* the reaction Ru(EtCp)2* + H* → Ru(EtCp)* + EtCpH* on Ru(0001) precovered with 10.1 H per nm², 1.59 nm² cell, EtCpH: 1-ethylcyclopentadiene: RPBE//rev-vdW-DF2 (remark: the search may have missed a lower arrangement of the layer; the path may rise further; only an estimate, as no saddle converged) activation barrier with respect to the separately adsorbed reactants 1.25 eV
* reaction CCHC(C)O* + O* → CCC(C)O* + OH* on the Mo(110) surface: rev-vdW-DF2 (remark: this method missed its lab check) activation barrier with respect to the separately adsorbed reactants 2.09 eV